First-principles data

Sn7CdO8 [Cm] was studied in rev-vdW-DF2, where its energy of formation equals -1.28 eV/atom.

Within DFT-LDA, Ru7Pt [P4/mmm] is found to have an energy of formation of 0.52 eV/atom.

Within AM05, Zr2PtNiSn2 [R3m] (+3% uniaxial strain along [1-100]) is found to have a calculated smallest direct gap of 0.947 eV.

IrRh2 [P-3m1] (-2.4% (0001) biaxial strain) was studied in GGA-PBE, where its lattice constant a equals 2.654 Å, its lattice constant c equals 6.758 Å, its density equals 16.04 g/cm³, its mean distance to the nearest neighbour equals 2.654 Å, its shortest distance from Ir to its first shell of neighbours equals 2.654 Å and its longest distance from Ir to its first shell of neighbours equals 2.719 Å.